Computed values

Within PET-OMAD-S (machine-learned potential), a neutral Ru vacancy in La2Ru2Al [Immm] (35-atom cell, from the pure elements) is found to have an E_f of 0.27 eV. Within optB88-vdW, Pt5Zn [#123] (remark: doubtful: it includes the strain energy of another functional's geometry) is found to have a formation energy per atom of -0.17 eV per atom. Within r²SCAN, the neutral Ta self-interstitial in Ba3O9Sc2Ta [#164] (pure-element reservoirs, 30-atom supercell) (remark: doubtful) is found to have an E_f of 1.14 eV. ilmenite-type ZnGeO3 [R-3] was studied in SevenNet-0 (machine-learned potential), where its bulk modulus B_0 equals 163 GPa.